Calculated properties

Compound & Symmetry & System & Method & Remark & Result \\
\hline
NiSeO3·2H2O & P21/c & - & r²SCAN+U & - & vibrational Helmholtz energy A_vib at 50 K 159 meV atom⁻¹; vibrational Helmholtz energy A_vib at 100 K 158 meV atom⁻¹; vibrational Helmholtz energy A_vib at 200 K 151 meV atom⁻¹; vibrational Helmholtz energy A_vib at 298 K 138 meV atom⁻¹; vibrational Helmholtz energy A_vib at 600 K 73 meV atom⁻¹; vibrational Helmholtz energy A_vib at 1000 K -59 meV atom⁻¹ \\
Th3P4-type Th3As4 & - & - & r²SCAN+rVV10 and r²SCAN & signs depend on the cell's orientation & piezoelectric strain coefficient d14 -7.5 pC/N \\
tetragonal VBa2Si2O8 & #100 & - & r²SCAN+U and HSE06 & signs depend on the cell's orientation & piezoelectric strain coefficient d15 22.5 pC/N; piezoelectric strain coefficient d31 -0.8 pC/N; piezoelectric strain coefficient d33 7.8 pC/N \\
hexagonal InRhTm & #189 & - & DFT-r2SCAN & - & percentage change in lattice constant a for a volume change of 1% 0.17; per cent change in c-axis length for a unit-cell volume change of 1 per cent 0.67 \\
skutterudite IrP3 & Im-3 & - & HSE06+SOC & - & intrinsic carrier density at 600 K 2.5e+16 per cm³; intrinsic carrier density at 900 K 5.9e+17 per cm³ \\
monoclinic IrCa3O6 & #14 & - & DFT-r2SCAN & - & phonon cutoff frequency 742 cm^-1; centroid of the phonon DOS 333 cm^-1; Debye temperature θ_D from the average phonon frequency 639 K; largest phonon band gap 93 cm^-1; zero-point vibrational energy (ZPVE) 61.9 meV atom⁻¹; heat capacity per unit mass at constant volume and 298 K 0.482 kJ/(kg K) \\
scheelite-type ReRbO4 & - & - & DFT-r2SCAN & - & ω_LO,max 970 cm^-1 \\
orthorhombic Al2FeTeO8 & #65 & at 300 K & r²SCAN+U & - & median speed of heat-carrying phonons along the highest-κ direction 4.2 km/s; median lifetime of the phonons responsible for heat conduction along the easiest heat-flow direction 12 ps \\
orthorhombic In2Ca5Sb6 & #55 & at 300 K & r²SCAN+rVV10 & - & ω at 50% κ_ph accumulation (100 nm grains) 43 cm^-1; ω at 90% κ_ph accumulation (100 nm grains) 101 cm^-1 \\
orthorhombic C6ON2S4F & #36 & - & r²SCAN+rVV10 & without LO-TO splitting & highest-frequency Γ mode without LO–TO splitting 1557 cm^-1 \\
monoclinic RuDySr2O6 & #14 & - & DFT-r2SCAN & without LO-TO splitting & highest-frequency Γ mode without LO–TO splitting 763 cm^-1 \\
CsCu3S2 & P-3m1 & at 300 K & r²SCAN+rVV10 & - & lattice thermal conductivity (k_L) 1.9 W m-1 K-1; lattice thermal conductivity without isotope scattering 1.9 W m-1 K-1; lattice thermal conductivity κ_L for 100 nm grains 1.7 W m-1 K-1; phonon thermal diffusivity 1.3 mm²/s; volumetric specific heat at constant volume 1.46 MJ/(m³ K); heat-capacity-weighted relative anharmonic linewidth (% of phonon frequency) 4.1 \\
triclinic PdTlLi2Br6 & #2 & - & r²SCAN+rVV10 and PBEsol+U & - & vibrational frequency with the highest IR intensity 191 cm^-1; integrated molar absorption coefficient of the strongest IR band 420 km/mol; total IR intensity 1630 km/mol; ω_LO,max 295 cm^-1 \\
orthorhombic ordered Ba0.5Sr0.5Ga2O4 & #44 & - & DFT-r2SCAN & signs depend on the cell's orientation & ionic contribution to the Pockels coefficient r42 -0.78 pm/V; ionic contribution to the Pockels coefficient r13 -0.94 pm/V; ionic contribution to the Pockels coefficient r33 0.42 pm/V; ionic contribution to the Pockels coefficient r51 -0.84 pm/V; ionic contribution to the Pockels coefficient r23 -0.37 pm/V \\
CaPd(BO3)2 & R-3 & holes & HSE06+SOC & - & (PF/τ)_max (300 K) 37 ×10¹⁰ W/(m K² s); (PF/τ)_max (600 K) 56 ×10¹⁰ W/(m K² s); (PF/τ)_max (900 K) 63 ×10¹⁰ W/(m K² s) \\
ZnMn2GeO6 & R3 & - & r²SCAN+U & - & phonon cutoff frequency 669 cm^-1; centroid of the phonon DOS 375 cm^-1; Debye temperature θ_D from the average phonon frequency 719 K; largest phonon band gap 15 cm^-1; zero-point vibrational energy (ZPVE) 69.7 meV atom⁻¹; heat capacity per unit mass at constant volume and 298 K 0.543 kJ/(kg K) \\